Calculated properties

Formula & System & Method & Remark & ²⁹Si principal hyperfine coupling constant (smallest in magnitude) [MHz] & ²⁹Si hyperfine parameter A2 (principal values ordered by magnitude) [MHz] & Largest-magnitude principal value of the ²⁹Si hyperfine tensor [MHz] \\
\hline
4H-SiC & S(C)-V(Si) complex, 4H polytype, charge -1, spin 1/2, on the hexagonal site of C and the quasi-cubic site of Si, about C1 symmetry, nucleus: Si with 4 C at 1.84 to 1.89 Å, 1.84 Å from the atom with the most spin & HSE06 & the isotropic part lacks core polarization & 32.6 & 33.1 & 35.4 \\
β-Si3N4 & C(Si)-Hf(Si) complex, charge +1, spin 1/2, about C1 symmetry, nucleus: Si with 4 N at 1.73 Å, 1.73 Å from the atom with the most spin & HSE06 & the isotropic part lacks core polarization & 30.0 & 30.9 & 32.2 \\